- reduced-density amorphous InGaZnO4 (ρ = 4.75 g cm⁻³), O atom (of a hydroxyl; neighbours Zn at 2.00 Å (which has 4 O), Ga at 2.17 Å (5 O), In at 2.17 Å (5 O); H at 0.977 Å; 0.98 Å from the defect) at interstitial H (charge -1; as a hydroxyl; nearest metals Zn at 2.3 Å, In at 2.6 Å, In at 2.7 Å, In at 2.8 Å and Ga at 2.9 Å): r2SCAN (remark: such values missed their lab check; a learned potential made the glass; metals trap two of the electrons, and in HSE06 such forms are almost never as stable as charge +1; includes a lasting rearrangement of the glass) C_Q(¹⁷O) -6.25 MHz, quadrupolar asymmetry 0.29